Simulation summary

* ScYO₃ [P3m1]: GW (G0W0 from PBE) theoretical band gap 5.47 eV [observed: ScYO3 (phase not stated): band gap 5.8 eV (film, co-sputtered on Ge)]
* rock salt hafnium mononitride [Fm3̄m]: DFT-r2SCAN bulk modulus 292 GPa [observed: bulk modulus 306 GPa (rock salt)]
* Hf2Ti2CN3 [Pmm2], +1.5% biaxial strain in the (010) plane: PET-OMAD-S (machine-learned potential) energy relative to the unstrained cell 8.603 meV/atom, mean in-plane stress, positive in tension 8.355 GPa
* Fe₅Co₂Ni₃ [P2/m], +1% uniaxial strain along [010]: DFT-PBEsol lattice constant a 6.074 Å, lattice constant b 2.506 Å, lattice constant c 7.347 Å, density 8.799 g/cm³, mean distance to the nearest neighbour 2.467 Å, shortest distance from Co to its first shell of neighbours 2.463 Å
* spinel CdFe2O4 [Fd-3m]: MACE-MPA-0 (machine-learned potential) (remark: not the ground state) volume 12.4 Å³ per atom
* Sn2Si4C3Ge3 [P3m1]: DFT-PBEsol lattice constant a 3.638 Å, lattice constant c 18.27 Å, density 4.788 g/cm³, mean distance to the nearest neighbour 2.137 Å
* ScNbSn₄ [I422]: MACE-MPA-0 (machine-learned potential) lowest optical phonon at the zone centre (negative if imaginary) 51.37 cm⁻¹
* CdZnNb₂S₇ [C2], +1.5% biaxial strain in the (001) plane, other dimensions held: DFT-PBEsol hole mass (harmonic mean over directions) 0.548 m_e, energy relative to the unstrained cell 1.983 meV/atom, mean in-plane stress, positive in tension 1.177 GPa
* Nb₂O₃Se [P3m1], +3% biaxial strain in the (0001) plane, other dimensions held: DFT-r2SCAN theoretical band gap 0.00 eV
* CuCr₂S₂Te₂ [Cm], -2.25% biaxial strain in the (100) plane, other dimensions held: DFT-PBEsol (remark: doubtful) net magnetic moment 0.35 μB per atom
* GaAlSe₃ [C2/m]: MACE-MPA-0+D3(BJ) (machine-learned potential) volume 22.1 Å³ per atom
* CoPt2Ni2 [Imm2]: DFT-PBEsol formation energy -0.02 eV per atom
* Pb₂HfTaO₆ [P4/mmm], +0.5% biaxial strain in the (001) plane: DFT-PBEsol density of states within about 0.2 eV of the Fermi level 0.329 states/eV per atom, energy relative to the unstrained cell 0.698 meV/atom, mean in-plane stress, positive in tension 1.981 GPa
* Pb₃HfSnO₇ [I4mm]: DFT-PBEsol density 9.696 g/cm³, mean distance to the nearest neighbour 2.154 Å, lattice constant a 4.085 Å, lattice constant c 21.16 Å, mean distance from the Pb site to its first shell of neighbours 2.827 Å
* ordered W₀.₂₅Mo₀.₇₅O₃ [Pm], +2.4% uniaxial strain along [100]: DFT-PBEsol hole mass (harmonic mean over directions) 1.817 m_e
* ordered CdS₀.₂₅Se₀.₂₅Te₀.₅ [Pm], at 1 GPa: Stillinger-Weber (force field) (remark: without LO-TO splitting) highest zone-center phonon frequency 345 cm⁻¹
* RuIr2Co3 [P3m1]: DFT-PBE volume 12.8 Å³ per atom
* AgCuNiSn [F4̄3m]: PET-OMat-S (machine-learned potential) lowest optical phonon at the zone centre (negative if imaginary) 111.0 cm⁻¹
* ZnGeTi₂O₆ [R3], -1% biaxial strain in the (0001) plane: DFT-r2SCAN strain normal to the (0001) plane 1.976 %
* SrFe₂HfO₆ [R3]: optB88-vdW (remark: doubtful: it includes the strain energy of another functional's geometry) formation energy -2.59 eV per atom
* PdPtSbBi [P3m1]: DFT-PBE lattice constant a 4.273 Å, lattice constant c 5.664 Å, density 11.72 g/cm³, mean distance to the nearest neighbour 2.793 Å
* AlW₃ [P2/m]: DFT-PBE volume 15.9 Å³ per atom
* SbFeO₃ [R3c]: DFT-r2SCAN largest spin moment on one atom 3.964 μB
* MgSiN2 [R3m], -1.5% biaxial strain in the (0001) plane: SevenNet-0 (machine-learned potential) lowest optical phonon at the zone centre (negative if imaginary) 195.5 cm⁻¹
* ordered Mo₀.₅W₀.₅Se₂, ultrathin sheet: DFT-r2SCAN ionization potential 5.43 eV
* WMoTe4, sheet, +1.2% biaxial strain in its plane: revTPSS electron affinity 3.80 eV
* InBi₂FeO₆ [R3]: PET-OMat-S (machine-learned potential) lowest optical phonon at the zone centre (negative if imaginary) 82.64 cm⁻¹
* ordered In₀.₆Al₀.₄As₀.₄Sb₀.₆ [Imm2], -3% uniaxial strain along [001], other dimensions held: DFT-r2SCAN theoretical smallest direct gap 0.504 eV
* ordered WSe₀.₇₅Te₁.₂₅ [P3m1]: DFT-PBE (remark: doubtful: it includes the strain energy of another functional's geometry) formation energy -0.18 eV per atom
* γ-germanium(IV) nitride: DFT-PBEsol shear modulus (Hill average) 168.2 GPa, Young's modulus (Hill average) 407.4 GPa, elastic constant C11 380.1 GPa, elastic constant C44 225.2 GPa, Poisson's ratio (Hill average) 0.211 [observed: shear modulus 141 GPa (γ, spinel, nanoindentation)]
* Ga₂Al₂SiO₈ [C2/m]: DFT-PBEsol mean electron effective mass 0.34 electron masses
* ordered RuGe₀.₂₅Si₀.₇₅ [R3]: DFT-r2SCAN (remark: doubtful: it includes the strain energy of another functional's geometry) formation energy -0.54 eV per atom